Computed values

Formula & System & Method & Remark & Result \\
\hline
reaction SnCl$_4$(py)(g) + e⁻ → SnCl$_4$⁻(g) + C5H5N(g) & py: pyridine & PBE0-D3(BJ)//ωB97X-D3(BJ) & not checked against measurements & reaction threshold energy from thermochemistry at 0 K -1.83 eV \\
*MoOBr$_3$ → *MoOBr$_2$ + *Br over Mo(111) & - & optB88-vdW//rev-vdW-DF2 & the same calculation in rev-vdW-DF2 missed its lab check & E$_{TS}$ − E$_{IS}$, with the adsorbed reactant as initial state 0.02 eV \\
amorphous indium gallium zinc oxide with an atomic ratio of In:Ga:Zn = 4:2:3 & Zn atom (bonded to 3 O; to 4 O without the defect; 2.14 Å from the defect) at an O vacancy (charge 0; the missing O was bonded to 2 In and 2 Zn; nearest metals In at 2.1 Å, Zn at 2.1 Å, Zn at 2.6 Å, In at 3.2 Å and In at 3.5 Å) & r²SCAN & not checked against measurements; a learned potential made the glass; it may ionize in a larger cell; includes a lasting rearrangement of the glass; with the core hole its sign may differ & ΔE$_B$(Zn 1s, initial state) with respect to the pristine-film Zn average 0.57 eV; initial-state Zn 1s core-level binding energy shift relative to the same atom in the defect-free structure 1.00 eV \\
gaseous MoSCl & name: chlorosulfidomolybdenum & ωB97X-D3(BJ) & - & ω_1 (harmonic, 3 modes in ascending order) 85 cm⁻¹; ω_2 (harmonic, 3 modes in ascending order) 396 cm⁻¹; ω_3 (harmonic, 3 modes in ascending order) 584 cm⁻¹ \\
underdense amorphous InGaZnO$_4$ of density 4.75 g/cm³ & Ga atom (neighbours O at 1.78, 1.88, 1.89 and 1.92 Å; nearest metal Ga at 2.97 Å; 2.87 Å from the defect) at interstitial H (charge +1; as a hydroxyl; nearest metals Ga at 2.3 Å, Ga at 2.6 Å, In at 2.7 Å, Ga at 2.9 Å and Ga at 3.1 Å) & LAK ΔSCF on r2SCAN geometries & not checked against measurements; a learned potential made the glass; includes a lasting rearrangement of the glass; without the cell's charged background, about 0.2 eV higher per unit of positive charge & core-electron binding energy shift ΔCEBE of Ga 2p from the Ga mean in the defect-free film 0.24 eV \\
surface reaction Al(CH$_3$CH(CH$_2$)CH$_3$)3Cl(ads) → Al(CH$_3$CH(CH$_2$)CH$_3$)3(ads) + Cl(ads) on θ-CuAl$_2$(001) with Al termination & - & rev-vdW-DF2 & this method puts whole depositions too far uphill & reaction energy E$_{rxn}$, non-interacting separate adsorbates 0.08 eV \\
amorphous Al2O3 with 7.2 OH per nm² & tricarbonyl(cycloheptatriene)molybdenum adsorbed on a full inhibitor layer of acetic acid (bound by AcOH + OH* → C2H3O2* + H2O; 5.4 per nm²), less one molecule per cell,, 1.11 nm² cell & optB88-vdW//r2SCAN+rVV10 & not checked against measurements; one patch of a glass that a learned potential made; the reference layer relaxed to a lower form; the slab has a lower form & non-dissociative adsorption energy (negative if bound) -1.06 eV \\
SiMe2(NMe2)2 adsorbed on bare cubic TaN(100), distorted & coverage 0.65 per nm², intact & rev-vdW-DF2 & partly dissociated, with a bond stretched by over 18%; the thin slab distorts; the surface is metastable, as it has a lower form & shortest adsorbate–surface N–Ta distance 2.29 Å \\
the reaction WOI* → WI* + O* on W(110) & - & harmonic transition-state theory on rev-vdW-DF2 & this method missed its lab check on barriers & log10 of the forward rate constant in s⁻¹ at 200 °C 3.9; log10 of the forward rate constant in s⁻¹ at 300 °C 5.4; log10 of the forward rate constant in s⁻¹ at 400 °C 6.4 \\
intermediate species in the vapor-phase ligand exchange of ZnCl$_2$ with AlH(CH$_3$)$_2$ producing ZnHCl and Al(CH$_3$)$_2$Cl & in the singlet state, with the new bonds and those yet to be cleaved & ωB97X-D3(BJ) & - & Al-Cl bond distance (bond that forms during the reaction) 2.28 Å; Mayer bond order of the new Al–Cl bond made by the reaction 0.61 \\
adsorbate-free Ru(0001) & adsorbed atomic Br, θ = 0.99 nm⁻² & r2SCAN on r2SCAN+rVV10 geometries & - & electron work function (EWF) with adsorbate 4.90 eV \\
Ir(111), with a quarter layer of O in fcc hollows (2×2) & Cl atom (bonded to Ir of the surface) of reacted WCl6 (split into Cl5W (on Ir and O) and Cl (on Ir)), coverage 0.98 per nm² & r2SCAN ΔSCF on r2SCAN+rVV10 geometries & not checked against measurements; other products may be lower & Cl 2p3/2 binding energy shift relative to Cl bonded to W in gas-phase WCl$_6$ (work function of the adsorbate-free surface added) -3.14 eV; initial-state contribution to the Cl 2p3/2 core-level shift relative to Cl bonded to W in gas-phase WCl$_6$, with the work function of the adsorbate-free surface added -0.83 eV; core-hole screening part of the Cl 2p3/2 CLS relative to Cl bonded to W in an isolated WCl$_6$ molecule, with the pre-adsorption surface work function added to the binding energy -2.31 eV \\
Ge-I & $\mathrm{Si_{Ge}}$, experimental lattice constant, charge state 0, T$_d$ symmetry & RPBE & - & mean Si–Ge distance over 4 neighbors of the defect Si atom in a 64-site cell with one k-point 2.403 Å \\
the reaction SiH2* → SiH* + H* on Si-terminated TiSi(210) (axes b < c < a) & - & RPBE//rev-vdW-DF2 & - & E$_{TS}$ − E$_{IS}$, with the adsorbed reactant as initial state 0.63 eV \\
the gas-phase reaction RhF3 + NH3 → RhF2(NH2) + HF & - & transition-state theory on CCSD(T)//ωB97M-V & not checked against measurements; the saddle lies below the separated products; a ground state's spin is unsure; the program warned about an electronic state; a large T1 diagnostic; the reactants first form a complex; the barrier from the reactants' complex may be much higher; at the collision or kT/h limit & log10(k$_{obs}$/s⁻¹) under pseudo-first-order conditions, 100 Pa co-reactant, 400 °C 6.9 \\
CsCl-type RhAl(110) under a thin melt-quenched TaN layer & layer of 44 atoms per nm², mean of 2 samples, 100 Å² surface cell & LAK + Boltzmann transport & the same calculation in r2SCAN missed its lab check on pure metals; a learned potential made the layer; a wider cell would probably scatter more & 1 - p (0 for a specular surface) 0.522; one surface's contribution to (ρ − ρ$_0$)d in a thick film, averaged over all current directions 15.28 μΩ cm nm; surface-scattering contribution to the resistivity–thickness product per surface, thick-film limit, current along [001] 17.86 μΩ cm nm; surface-scattering contribution to the resistivity–thickness product per surface, thick-film limit, current along [1$\bar{1}$0] 12.89 μΩ cm nm \\